crystal, space group, method, remark, result
Ti8ZnPb7O24, "Pm, no. 6", B3LYP, -, density 6.68 g/cm³; energy above competing phases 39 meV/atom
spinel CdAl2O4, Fd-3m, "the study of doping limits (r2SCAN, against HSE06's band edges)", -, n-type doping limit below the conduction-band bottom 0.94 eV; p-type doping limit above the valence-band top 2.48 eV
Zr4Zn2O, Fd-3m, DFT-r2SCAN, -, volume 17.2 Å³ per atom
Nb2YO5N(11-3), "P1, no. 1", DFT-r2SCAN, may be polar, surface energy 1.23 J/m²